Q: What does PBEsol+DMFT give for CoFeAs in P-62m?
A: The maximum dynamically screened moment of a d shell in the paramagnetic state is 1.606 Bohr magnetons, the max. d-shell μ_inst is 2.211 Bohr magnetons and the effective mass enhancement is 2.949.

Task: estimate the PBEsol+DMFT result for CoMoGe in Pnma (under 6 GPa pressure).
Answer: maximum dynamically screened moment of a d shell in the paramagnetic state 0.245 Bohr magnetons, max. d-shell μ_inst 1.789 Bohr magnetons and effective mass enhancement 1.338